Simulation summary

Calculations on c-BN (110) covered by PdCu₃ with r2SCAN meta-GGA yield a specific interfacial energy of 3.66 J m⁻².
Calculations on ZnO (10-10) covered by Cr₃Si with r2SCAN meta-GGA yield a specific interfacial energy of 1.63 J m⁻².
With r2SCAN meta-GGA, we obtain for GaAs (001) covered by PtSb a specific interfacial energy of 0.63 J m⁻².
Calculations on AlGaN₂ (10-10) covered by TiAl with r2SCAN meta-GGA yield a specific interfacial energy of 1.07 J m⁻².
Calculations on Pt2Si on Si(001), with segregated N with r2SCAN meta-GGA yield a specific interfacial energy of 0.45 J m⁻².
Calculations on RhTe2 on ZnO(0001) with r2SCAN meta-GGA yield a specific interfacial energy of 1.12 J m⁻².
Calculations on NbB on Ge(001) with r2SCAN meta-GGA yield a specific interfacial energy of 1.64 J m⁻².
With r2SCAN meta-GGA, we obtain for 3C-SiC (110) covered by Ag₃In a specific interfacial energy of 2.20 J m⁻².
With r2SCAN meta-GGA, we obtain for Si (111) covered by RhSi, with interfacial Ba a specific interfacial energy of 0.69 J m⁻².
Calculations on AlSb (001) covered by Be with r2SCAN meta-GGA yield a specific interfacial energy of 1.61 J m⁻².
With r2SCAN meta-GGA, we obtain for diamond (111) covered by Cr₃Ge a specific interfacial energy of 3.85 J m⁻².
Calculations on Ge (001) covered by Sc₅Si₃ with r2SCAN meta-GGA yield a specific interfacial energy of -0.10 J m⁻².
Calculations on PdTe on GaN(0001) with r2SCAN meta-GGA yield a specific interfacial energy of 1.49 J m⁻².
With r2SCAN meta-GGA, we obtain for TiSi on GaN(000-1) a specific interfacial energy of 0.16 J m⁻².
Calculations on Hf5Ga3 on ZnO(0001) with r2SCAN meta-GGA yield a specific interfacial energy of -3.98 J m⁻².
Calculations on TaSi2 on CdSe(0001) with r2SCAN meta-GGA yield a specific interfacial energy of 1.55 J m⁻².
Calculations on Ge (110) covered by Mo₂C with r2SCAN meta-GGA yield a specific interfacial energy of 1.56 J m⁻².
Calculations on Cd₂SeTe (001) covered by Ti₃SiC₂ with r2SCAN meta-GGA yield a specific interfacial energy of -1.16 J m⁻².
With r2SCAN meta-GGA, we obtain for NiSi on InAs(110) a specific interfacial energy of 1.18 J m⁻².
With r2SCAN meta-GGA, we obtain for NiSb on 3C-SiC(001) a specific interfacial energy of 1.74 J m⁻².
Calculations on CdSe (0001) covered by Hf₂Ga₃ with r2SCAN meta-GGA yield a specific interfacial energy of 0.30 J m⁻².
Calculations on GaN (000-1) covered by TiPdGe with r2SCAN meta-GGA yield a specific interfacial energy of -0.05 J m⁻².
Calculations on O-terminated diamond (110) covered by Mo₂B with r2SCAN meta-GGA yield a specific interfacial energy of -1.03 J m⁻².
Calculations on diamond (110) covered by CoAl with r2SCAN meta-GGA yield a specific interfacial energy of 3.89 J m⁻².
Calculations on 4H-SiC (000-1) covered by TaIr with r2SCAN meta-GGA yield a specific interfacial energy of 1.14 J m⁻².
Calculations on 6H-SiC (0001) covered by Pd₅In₃ with r2SCAN meta-GGA yield a specific interfacial energy of 1.35 J m⁻².
With r2SCAN meta-GGA, we obtain for InGaP₂ (001) covered by ScPt₃ a specific interfacial energy of 0.20 J m⁻².
Calculations on 3C-SiC (110) covered by Er with r2SCAN meta-GGA yield a specific interfacial energy of 0.83 J m⁻².
With r2SCAN meta-GGA, we obtain for Si (110) covered by CoSi, with interfacial Ag a specific interfacial energy of 1.65 J m⁻².
Calculations on diamond (111) covered by YB₁₂ with r2SCAN meta-GGA yield a specific interfacial energy of 2.66 J m⁻².
With r2SCAN meta-GGA, we obtain for InGaAs₂ (001) covered by La a specific interfacial energy of -3.96 J m⁻².
Calculations on 4H-SiC (000-1) covered by Fe₃Si with r2SCAN meta-GGA yield a specific interfacial energy of 2.27 J m⁻².